DFT results

According to MACE-MPA-0 (machine-learned potential), intermetallic PtCu₄ (space group R3̄m, no. 166) has an elastic stiffness c44 of 49.82 GPa, a ν_VRH of 0.331, a longitudinal sound speed in the polycrystalline material of 4.541 km/s, a polycrystalline transverse sound velocity of 2.284 km/s and a Debye temperature (elastic) of 324.4 K.
According to PET-OMAD-S (machine-learned potential), Hf₅CN₄ (space group I4/m, no. 87) has an elastic stiffness c44 of 133.1 GPa, a ν_VRH of 0.239, a longitudinal sound speed in the polycrystalline material of 5.911 km/s, a polycrystalline transverse sound velocity of 3.461 km/s and a Debye temperature (elastic) of 505.6 K.
At the PET-MAD-S 1.6+D3(BJ) (machine-learned potential) level, InSbSeTe₂ (space group R3m, no. 160) shows an elastic stiffness c44 of 7.17 GPa and a ν_VRH of 0.402.
According to GGA-PBE, InCu3O2 (space group R-3m) has an elastic stiffness c44 of 4.71 GPa.
According to PET-MAD-S 1.6 (machine-learned potential), In₃P₂As (space group I4/mmm, no. 139) has an elastic stiffness c44 of 33.31 GPa, a ν_VRH of 0.260, a longitudinal sound speed in the polycrystalline material of 4.532 km/s, a polycrystalline transverse sound velocity of 2.580 km/s and a Debye temperature (elastic) of 307.2 K.
At the SevenNet-0 (machine-learned potential) level, BaPbSSe (space group R3m, no. 160) shows an elastic stiffness c44 of 21.04 GPa.
At the PET-OMat-S (machine-learned potential) level, Hf2Ta3C5 (space group R-3m) shows an elastic stiffness c44 of 217.4 GPa and a ν_VRH of 0.221.
According to EAM (force field), intermetallic CoPdNi (space group P3m1, no. 156) has an elastic stiffness c44 of 49.04 GPa.
According to PET-OMat-S (machine-learned potential), ordered In₀.₅Al₀.₅Sb (space group P4̄m2, no. 115) has an elastic stiffness c44 of 29.71 GPa, a ν_VRH of 0.278, a longitudinal sound speed in the polycrystalline material of 3.886 km/s, a polycrystalline transverse sound velocity of 2.154 km/s and a Debye temperature (elastic) of 222.2 K.
At the PET-OMAD-S (machine-learned potential) level, the titanium vanadium ruthenium carbide TiVRuC (space group P3̄m1, no. 164) shows an elastic stiffness c44 of 34.99 GPa.
At the GGA-PBEsol level, ordered In₀.₈Ga₀.₂P₀.₂As₀.₈ (space group I4̄m2, no. 119) (remark: doubtful) shows an elastic stiffness c44 of 37.96 GPa, a ν_VRH of 0.294, a Vickers hardness predicted by an empirical model of 4.318 GPa, a longitudinal sound speed in the polycrystalline material of 4.265 km/s, a polycrystalline transverse sound velocity of 2.305 km/s and a Debye temperature (elastic) of 256.8 K.
At the MACE-MPA-0 (machine-learned potential) level, intermetallic AgCuAl₃ (space group P3m1, no. 156) shows an elastic stiffness c44 of 25.22 GPa.
At the PET-OMat-S (machine-learned potential) level, ordered In₀.₂Ga₀.₈As (space group R3m, no. 160) shows an elastic stiffness c44 of 29.65 GPa.
At the MACE-MPA-0 (machine-learned potential) level, Cd₆S₅Se (space group P3m1, no. 156) shows an elastic stiffness c44 of 12.40 GPa and a ν_VRH of 0.365.
At the MACE-MPA-0 (machine-learned potential) level, In₂AlAs₂Sb (space group P3m1, no. 156) shows an elastic stiffness c44 of 18.48 GPa, a ν_VRH of 0.312, a Vickers hardness predicted by an empirical model of 3.249 GPa, a longitudinal sound speed in the polycrystalline material of 3.994 km/s, a polycrystalline transverse sound velocity of 2.089 km/s and a Debye temperature (elastic) of 224.8 K.
At the PET-OMat-S (machine-learned potential) level, the tantalum vanadium nitride TaVN₂ (space group P6̄, no. 174) shows an elastic stiffness c44 of 147.7 GPa, a highest zone-center phonon frequency of the computed cell of 680.8 cm^-1, a ν_VRH of 0.279, a longitudinal sound speed in the polycrystalline material of 6.860 km/s, a polycrystalline transverse sound velocity of 3.797 km/s and a Debye temperature (elastic) of 576.2 K.
According to GGA-PBE, ordered Na₀.₅Li₀.₅ScTe₂ (space group P4/mmm, no. 123) has an elastic stiffness c44 of 19.54 GPa.
According to rigid-ion Morse (force field), ordered Mg₀.₅Zn₀.₅GeO₃ (space group R3, no. 146) has an elastic stiffness c44 of 60.00 GPa, a highest zone-center phonon frequency of the computed cell of 865.0 cm^-1, a ν_VRH of 0.295, a longitudinal sound speed in the polycrystalline material of 7.433 km/s, a polycrystalline transverse sound velocity of 4.005 km/s and a Debye temperature (elastic) of 621.5 K.
According to PET-OMat-S (machine-learned potential), ordered Sn₀.₅Si₀.₃Ge₀.₂ (space group R3m, no. 160) has an elastic stiffness c44 of 23.76 GPa, a highest zone-center phonon frequency of the computed cell of 350.2 cm^-1 and an energy of mixing ΔE_mix (reference states: SnGe and SnSi, both in space group R3m) of 7.367 meV/atom.
At the SevenNet-l3i5 (machine-learned potential) level, ordered InGa₀.₅Al₀.₅O₃ (space group R3, no. 146) shows an elastic stiffness c44 of 68.18 GPa, a highest zone-center phonon frequency of the computed cell of 635.7 cm^-1, an energy of mixing ΔE_mix (reference states: Ga₃AlO₆ and In₃AlO₆, both in space group R3) of 14.25 meV/atom, a ν_VRH of 0.293, a longitudinal sound speed in the polycrystalline material of 6.465 km/s and a polycrystalline transverse sound velocity of 3.497 km/s.
According to PET-MAD-S 1.6 (machine-learned potential), Zr2Rh2BiSb (space group R3m) has an elastic stiffness c44 of 54.00 GPa.
At the MACE-MPA-0 (machine-learned potential) level, ordered Ta₀.₂₅Nb₀.₇₅N (space group P6̄m2, no. 187) shows an elastic stiffness c44 of 169.7 GPa.
At the MACE-MPA-0 (machine-learned potential) level, intermetallic Fe₂Pt₃Ni₃ (space group P4mm, no. 99) shows an elastic stiffness c44 of 124.2 GPa.
According to MACE-MPA-0 (machine-learned potential), intermetallic MnFeCo (space group I4mm, no. 107) has an elastic stiffness c44 of 126.7 GPa and a ν_VRH of 0.214.
According to MACE-MPA-0 (machine-learned potential), ordered ScGa₀.₅Al₀.₅S₃ (space group R3, no. 146) has an elastic stiffness c44 of 30.44 GPa and a highest zone-center phonon frequency of the computed cell of 334.1 cm^-1.
At the PET-OMat-S (machine-learned potential) level, intermetallic Ni₂CdPb (space group P6̄m2, no. 187) shows an elastic stiffness c44 of 32.00 GPa.
According to MACE-MPA-0 (machine-learned potential), the titanium molybdenum nitride TiMoN₂ (space group P3̄m1, no. 164) has an elastic stiffness c44 of 136.7 GPa, a ν_VRH of 0.302, a longitudinal sound speed in the polycrystalline material of 8.977 km/s, a polycrystalline transverse sound velocity of 4.784 km/s and a Debye temperature (elastic) of 740.8 K.
According to PET-MAD-S 1.6 (machine-learned potential), the niobium tungsten molybdenum carbide NbW₂Mo₃C₆ (space group P3m1, no. 156) has an elastic stiffness c44 of 157.0 GPa and a ν_VRH of 0.238.
According to PET-OMAD-S (machine-learned potential), GaAl5P3As3 (space group P3m1) has an elastic stiffness c44 of 34.60 GPa, a ν_VRH of 0.276 and a Vickers hardness predicted by an empirical model of 5.940 GPa.
At the PET-OMat-S (machine-learned potential) level, the potassium cadmium phosphide K₄CdP₂ (space group R3̄m, no. 166) shows an elastic stiffness c44 of 5.39 GPa, a ν_VRH of 0.289, a longitudinal sound speed in the polycrystalline material of 3.522 km/s, a polycrystalline transverse sound velocity of 1.918 km/s and a Debye temperature (elastic) of 191.5 K.
At the MACE-MPA-0 (machine-learned potential) level, the indium bismuth telluride In₂BiTe₃ (space group P3̄m1, no. 164) shows an elastic stiffness c44 of 17.78 GPa, a ν_VRH of 0.323, a longitudinal sound speed in the polycrystalline material of 2.748 km/s, a polycrystalline transverse sound velocity of 1.406 km/s and a Debye temperature (elastic) of 145.2 K.
At the PET-OMAD-S (machine-learned potential) level, the vanadium tantalum niobium carbide V₃TaNb₂C₆ (space group P6̄, no. 174) shows an elastic stiffness c44 of 104.3 GPa, a highest zone-center phonon frequency of the computed cell of 747.8 cm^-1 and an energy of mixing ΔE_mix (reference states: VTaC₂ and VNbC₂, both in space group P6̄) of 1.394 meV/atom.